Computed values

When the reaction O-H* + HfCl4 → O-HfCl3* + HCl at a full inhibitor layer of butyltrihydroxysilane (bound by Si(nBu)(OH)3 + OH* → SiC4H11O3* + H2O; 4.2 per nm²), less one molecule per cell, on a-HfO2 slab with 6.7 surface OH per nm² (lateral cell area: 1.19 nm²) is calculated with HSE06-D3(BJ)//r2SCAN+rVV10 (remark: not checked against measurements; from a constrained structure, not a true saddle; one patch of a glass that a learned potential made; the reference layer relaxed to a lower form), the transition-state energy (relative to the separated reactants) is -0.53 eV, the activation barrier (from the adsorbed state) is 1.16 eV and the shift of the transition-state energy by the inhibitor (inhibited less uninhibited surface, each at its best site) is 1.24 eV.